Formula	System	Functional	Remark	b(⁹¹Zr) (axial hf coupling, A∥ = a + 2b) [MHz]
monoclinic zirconia	Ca-on-Zr substitution complexed with a F-on-O substitution, charge 0, spin 1/2, on the O site with 3 Zr at a mean 2.09 Å, about C1 symmetry, nucleus: Zr with 7 O at 1.99 to 2.35 Å, 2.14 Å from the atom with the most spin	DFT-HSE06	this charge is never the stable one; the isotropic part lacks core polarization	-1.90